When W_Ga defect near the interface between amorphous Al2O3 and the amorphous InGaZnO4 beneath it (0.6 Å into the amorphous InGaZnO4 from interface 2, at a site bonded to 5 O) is calculated with HSE06 hybrid DFT (remark: one site in one model; shallow levels aren't counted), the thermodynamically stable charge state for all Fermi levels in the gap of amorphous InGaZnO4 is 3 e.